First-principles data

With r²SCAN+rVV10, we obtain for a NiAl(001)/KNbO₃(001)/NiAl(001) capacitor (P4mm film, Ni-terminated electrodes) under short-circuit boundary conditions (NbO₂-terminated bottom, KO-terminated top, 16 cation monolayers, CsCl-prototype NiAl electrodes strained to match the film, abrupt single-domain supercell, polarization pointing toward the top electrode, plane 1 at the interface the polarization points away from) (remark: not checked against measurements) a mean cation Bader charge in cation plane 13 of 2.84 e, a mean cation Bader charge in cation plane 14 of 0.83 e, a mean cation Bader charge in cation plane 15 of 2.80 e and a mean cation Bader charge in cation plane 16 of 0.78 e.